DFT results

the CH3NCH2/Co(0001) adsorption system was studied in rev-vdW-DF2, where its shortest interfacial C–Co bond, adsorbate C to surface Co equals 2.06 angstrom, its shortest interfacial H–Co bond, adsorbate H to surface Co equals 1.76 angstrom, its shortest interfacial N–Co bond, adsorbate N to surface Co equals 1.97 angstrom, its r_max(C–H), adsorbate-internal bonds equals 1.16 angstrom and its r_max(C–N), adsorbate-internal bonds equals 1.47 angstrom.
CH3CCHC(CH3)O adsorbed on Al/Co-terminated CoAl(110) was studied in rev-vdW-DF2, where its shortest interfacial C–Co bond, adsorbate C to surface Co equals 1.89 angstrom, its shortest interfacial C–Al bond, adsorbate C to surface Al equals 2.18 angstrom, its shortest interfacial O–Al bond, adsorbate O to surface Al equals 1.89 angstrom, its shortest interfacial O–Co bond, adsorbate O to surface Co equals 2.02 angstrom, its longest C–C bond in the adsorbed species equals 1.54 angstrom and its carbon–oxygen bond length in the adsorbate equals 1.39 angstrom.